* SrRhH$_3$ (space group Pm$\bar{3}$m): anisotropic Eliashberg theory in PBEsol superconducting critical temperature T$_c$ (anisotropic Migdal–Eliashberg) 0.0 K
* MnP-type zirconium monotelluride: anisotropic Eliashberg theory in PBEsol superconducting critical temperature T$_c$ (anisotropic Migdal–Eliashberg) 0.0 K
* YRh6Si3B (space group P-6m2): anisotropic Eliashberg theory in PBEsol superconducting critical temperature T$_c$ (anisotropic Migdal–Eliashberg) 0.0 K
* cubic silicon diphosphide: anisotropic Eliashberg theory in PBEsol superconducting critical temperature T$_c$ (anisotropic Migdal–Eliashberg) 0.0 K
* Ta2Nb (space group P-3m1): anisotropic Eliashberg theory in PBEsol superconducting critical temperature T$_c$ (anisotropic Migdal–Eliashberg) 8.0 K
* CaAl$_2$Si$_2$ (space group P$\bar{3}$m1): anisotropic Eliashberg theory in PBEsol superconducting critical temperature T$_c$ (anisotropic Migdal–Eliashberg) 0.0 K
* Ir4Te7Se (space group P3m1): anisotropic Eliashberg theory in PBEsol superconducting critical temperature T$_c$ (anisotropic Migdal–Eliashberg) 4.8 K
* HfCdBi (space group P4/nmm): anisotropic Eliashberg theory in PBEsol superconducting critical temperature T$_c$ (anisotropic Migdal–Eliashberg) 0.0 K
* Ti2MoB2 (space group Cmmm): anisotropic Eliashberg theory in PBEsol superconducting critical temperature T$_c$ (anisotropic Migdal–Eliashberg) 1.1 K
* BaCuSi (space group P$\bar{6}$m2): anisotropic Eliashberg theory in PBEsol superconducting critical temperature T$_c$ (anisotropic Migdal–Eliashberg) 1.7 K
* HfTe (space group P4/nmm): anisotropic Eliashberg theory in PBEsol superconducting critical temperature T$_c$ (anisotropic Migdal–Eliashberg) 2.9 K
* La$_2$RhPtP$_2$ (space group P$\bar{6}$m2): anisotropic Eliashberg theory in PBEsol superconducting critical temperature T$_c$ (anisotropic Migdal–Eliashberg) 0.8 K
* La$_2$Rh$_3$Zn (space group R$\bar{3}$m): anisotropic Eliashberg theory in PBEsol superconducting critical temperature T$_c$ (anisotropic Migdal–Eliashberg) 1.3 K
* cuprostibite (dicopper antimonide): anisotropic Eliashberg theory in PBEsol superconducting critical temperature T$_c$ (anisotropic Migdal–Eliashberg) 0.0 K; vs experimental value: superconducting temperature = 0.085 K
* LaYTe (space group I4/mmm): anisotropic Eliashberg theory in PBEsol superconducting critical temperature T$_c$ (anisotropic Migdal–Eliashberg) 0.4 K
* HfMoB$_2$ (space group Amm2): anisotropic Eliashberg theory in PBEsol superconducting critical temperature T$_c$ (anisotropic Migdal–Eliashberg) 0.0 K